(111)-oriented silicon passivated with one hydrogen atom on each topmost atom, ordered monolayer of the alkene C4H8 (Si-H* + R-CH=CH2 → Si-CH2CH2R*, R = ethyl), 3.91 molecules per nm², 2 per cell
functional: BEEF-vdW on rev-vdW-DF2 geometries
remark: this kind of calculation missed its lab check; such changes were mostly too negative
vacuum level shift ΔE_vac on coating, excluding band bending: -0.72 eV

B- and P-doped silica glass with B:P:Si = 3:2:14 (simulated as Si28B6P4O75), reaction P-O + HF → P-F + H-O of one molecule with one P-O bond, at one 1.56 Å bond picked as typical, with the attacked P bonded to 4 O, and the leaving O to 1 P and 1 Si at an angle of 151° to the bond
functional: r²SCAN+rVV10
remark: this method missed its lab check on reaction energies; the glass is a bond-switching model
E(product) − E(empty glass) − E(free molecule): -0.44 eV

monoclinic Hf0.5Zr0.5O2 (P21/c) with uncompensated O vacancies on 1.56% of O sites, clamped to the polar phase's (111) plane at +2% biaxial strain, in its own lowest orientation, one quasi-random Hf16Zr16O63 cell
functional: PBEsol
remark: not checked against measurements
smallest of the three pseudocubic lattice parameters: 4.940 Å
intermediate pseudo-cubic cell parameter: 5.095 Å
longest pseudocubic axis: 5.319 Å

interstitial fluorine in amorphous indium gallium zinc oxide (In:Ga:Zn = 4:1:1), at a site where it rests at charge -1 as a fluoride ion, with F bonded to In at 2.11 Å, In at 2.18 Å, Fermi level at the conduction band minimum, against ½F2
functional: HSE06 (relaxed in HSE06)
remark: a learned potential made the glass; not checked against measurements; one site in one model
formation energy at charge -1: -3.24 eV

bare W(110) surface, surface W atom (bonded to H and 10 W, and to 2 C of the adsorbate; 0.1 Å above the adsorbate-free surface's top heavy atom) beside reacted EtI (split into C2H5 (on W) and I (on W)), coverage 0.88 per nm²
functional: PBEsol ΔSCF on r²SCAN+rVV10 geometries
remark: its lab check passed, but had no case like this; other products may be lower
BE(W 4f7/2) relative to the Fermi edge with single-line experimental calibration: 31.41 eV
W 4f7/2 core-level shift with respect to the substrate line: 0.02 eV

cubic cadmium sulfide in F-43m, No. 216, B_i center
functional: r²SCAN
remark: a lower state may be missing; the spin is unsure
number of unpaired electrons (q = +3): 0.0
number of unpaired electrons (q = +1): 0.0
number of unpaired electrons (q = 0): 1
B site-projected magnetic moment inside the PAW augmentation sphere, defect charge 0: 0.16 Bohr magnetons

SiH2Cl(ads) → SiH2(ads) + Cl(ads) on Si-terminated Mo3Si(110)
functional: RPBE//rev-vdW-DF2
remark: not checked against measurements
surface reaction energy ΔE, each adsorbate in its own cell: 0.08 eV

α-quartz SiO2 in P3221, Y on Si's site, net spin 2 μB at charge +1 and 1 μB at charge 0
functional: HISS
remark: it has rearranged away from the named sites; the same atoms are lower as another defect; such barriers missed their lab check, and real ones can be far lower
classical hole trapping barrier from configuration-coordinate potential energy curves, defect charge 0 before capture: 0.00 eV
hole capture barrier from Marcus theory (initial charge state 0): 0.00 eV

the gas-phase dissociation IrMe3 → IrMe2 + CH3
functional: B2GP-PLYP-D3(BJ)//ωB97X-D3(BJ)
remark: not checked against measurements
BDE(0 K): 2.71 eV

GeH4 adsorbed on bare C54-TiSi2(001), coverage 0.64 per nm², intact
functional: RPBE
remark: partly dissociated, with a bond stretched by over 18%; the thin slab distorts; the surface is metastable, as it has a lower form; at best metastable, as a reacted form is lower in r2SCAN+rVV10
d_min(H_ads-Ti_surf): 1.90 Å

non-crystalline In–Ga–Zn oxide with [In]:[Ga]:[Zn] = 3:1:1, Ga atom (neighbours O at 1.81, 1.82, 1.87 and 1.87 Å; nearest metal In at 3.00 Å), defect-free, quenched sample 3
functional: r²SCAN
remark: not checked against measurements; a learned potential made the glass
initial-state Ga 1s core-level binding energy shift relative to the Ga average in the defect-free film: -0.07 eV

TaF3 adsorbed on the N-terminated (10-11) surface of ε-TaN
functional: optB88-vdW//rev-vdW-DF2
remark: the same calculation in rev-vdW-DF2 missed its lab check on binding energies
harmonic free energy of adsorption at 10 Pa and 200 °C: -3.50 eV
harmonic free energy of adsorption at 10 Pa and 300 °C: -3.22 eV
harmonic free energy of adsorption at 10 Pa and 400 °C: -2.94 eV

the gas-phase dissociative ionization e⁻ + Hf(OMe) → Hf⁺ + OCH3 + 2 e⁻
functional: B2GP-PLYP-D3(BJ)//ωB97X-D3(BJ)
remark: not checked against measurements; an atom's spin-orbit lowering may be too small
minimum energy thermochemically required for the reaction at 0 K: 11.80 eV

isolated neutral O–Ca atom pair, lowest electronic state found, positive if the Ca end is positive
functional: scalar-relativistic r²SCAN
μ(R = 1.4 Å): 4.66 D
μ(R = 1.5 Å): 5.92 D

monoclinic gallium oxide, Zn_Ga center, tetrahedral Ga site, charge -1, no free-carrier scattering, 1e20 defects/cm³, averaged over directions
functional: PBEsol (partly with r²SCAN force constants) + T-matrix and Boltzmann transport
remark: the same calculation in r2SCAN missed its lab check on dopants that give free carriers; the defect's scattering is probably a little low
κ_lat(200 K): 26.3 W/m-K
κ_lat(400 K): 11.7 W/m-K
κ_lat(600 K): 7.65 W/m-K

hydroxylated m-ZrO2 (-111) surface, bridging OH density 4.5 nm⁻², following replacement of 1.5 OH nm⁻² by Cl, 1.33 nm² cell
functional: HSE06//r²SCAN+rVV10
VBM of the upper half of the slab vs. vacuum: -7.65 eV
LUMO energy of the top half of the slab with respect to the vacuum level: -2.31 eV

low-density non-crystalline InGaZnO4 (mass density 4.75 g/cm³), O atom (of a hydroxyl; neighbours Zn at 2.11 Å (which has 4 O), In at 2.24 Å (5 O), Zn at 2.25 Å (4 O); H at 0.975 Å; 0.98 Å from the defect) at interstitial H (charge +1; as a hydroxyl; nearest metals Zn at 2.4 Å, Zn at 2.4 Å, Ga at 2.7 Å, In at 2.9 Å and Zn at 3.4 Å), 1 eV broadening, energy scale calibrated to ZnO's measured peak
functional: LAK with a full core hole on r²SCAN geometries
remark: such values missed their lab check; a learned potential made the glass
oxygen K-edge photoabsorption onset (defined by σ reaching 0.25 Mb): 533.28 eV
normalized first moment of the O K-edge XAS spectrum over 528–548 eV: 538.94 eV
photon energy of the 1st of 3 absorption maxima at the oxygen K edge: 535.9 eV
O K-edge photoabsorption peak location (no. 2 of 3): 538.7 eV
energy of the 3rd of 3 absorption maxima at the oxygen K edge: 540.5 eV

bare Cu(111) surface, Si atom (in Cl5Si2; bonded to 2 Cl and Si, and to 3 Cu of the surface) of reacted Si2Cl6 (split into Cl5Si2 (on Cu) and Cl (on Cu)), coverage 1.14 per nm²
functional: r²SCAN ΔSCF on r²SCAN+rVV10 geometries
remark: not checked against measurements; other products may be lower
chemical shift of the silicon 2p3/2 binding energy relative to Si with 3 Cl and one Si as neighbours in Si2Cl6 vapour after adding the work function of the surface without adsorbate: -3.37 eV
Si 2p3/2 BE shift due to initial-state effects (reference: Si attached to 3 Cl and one other Si in an isolated Si2Cl6 molecule, after addition of the work function of the surface without adsorbate): -0.75 eV
Si 2p3/2 final-state shift vs. Si bonded to 3 Cl and one Si in gas-phase Si2Cl6 after addition of the adsorbate-free substrate's work function: -2.62 eV

tetragonal (P42/nmc) phase of HfO2 doped with Al on 12.5% of cation sites, with 3.12% of the O sites vacant for charge compensation, clamped to the polar phase's (001) plane at 0% biaxial strain, in its own lowest orientation, one quasi-random Hf28Al4O62 cell
functional: r²SCAN
remark: the same calculation in r2SCAN+rVV10 missed its lab check; the tetragonal cell is distorted, and is tetragonal only on average; functionals disagree widely
mean static relative permittivity at constant strain: 56.7
static κ normal to the film at fixed strain, in-plane fourfold axis: 52.5
minimum principal value of the static relative permittivity tensor at fixed strain: 18.5
intermediate principal component of the static permittivity tensor (clamped): 25.6
largest principal static dielectric constant at fixed strain: 126.1

LaAuAl in Pnma, No. 62, r2SCAN structure, axes b < c < a
functional: PBEsol + Boltzmann transport with a constant mean free path
remark: not checked against measurements
transverse Lorentz-force magnetoresistance Δρ/ρ (mean over three axes, B × MFP = 100 T nm): 3.1 %
transverse Lorentz-force magnetoresistance Δρ/ρ (mean over three axes, B × MFP = 1000 T nm): 67 %
longitudinal orbital magnetoresistance Δρ/ρ at Bℓ = 100 T nm, averaged over three axes: 1.4 %
longitudinal orbital magnetoresistance Δρ/ρ at Bℓ = 1000 T nm, averaged over three axes: 29 %

amorphous Al2O3 surface at a coverage of 7.2 F atoms per nm², F atom (bonded to Si, and to Al of the surface; F-Si 1.73 Å, F-surface Al 1.98 Å) of intact adsorbed SiF4, coverage 0.90 per nm²
functional: HSE06 ΔSCF on r²SCAN+rVV10 geometries
remark: its lab check passed, but had no case like this; one small patch, and a learned potential made the glass; the surface is metastable, as it has a lower form; at best metastable, as a reacted form is lower; a bond of the surface opens
binding energy E_b of the fluorine 1s level with respect to the vacuum level of the surface without adsorbates (calibrated to one measured line): 693.36 eV

reaction Al(C2H5)(dmap)* → Al(C2H5)* + dmap* on Al-terminated θ-CuAl2(001), dmap: 1-dimethylamino-2-propoxide
functional: harmonic transition-state theory on optB88-vdW//rev-vdW-DF2
remark: the same calculation in rev-vdW-DF2 missed its lab check on barriers; DFT didn't follow the whole path
log10 of the rate constant of the forward reaction in s⁻¹ at 200 °C: 2.4
log10 of the rate constant of the forward reaction in s⁻¹ at 300 °C: 4.2
log10 of the rate constant of the forward reaction in s⁻¹ at 400 °C: 5.5
log₁₀(k_−1/s⁻¹), reverse step, per site with θ = 1 for each reacting adsorbate, T = 300 °C: 6.1

gas-phase dissociation GeMe(SiH3) → GeMe + SiH3
functional: CCSD(T)//ωB97X-D3(BJ)
remark: not checked against measurements
BDE(0 K): 2.39 eV

electron-attachment-induced CF3 loss from gas-phase Mo(CF3)F5 giving MoF5⁻
functional: B2GP-PLYP-D3(BJ)//ωB97X-D3(BJ)
remark: not checked against measurements
minimum energy thermochemically required for the reaction at 0 K: -2.34 eV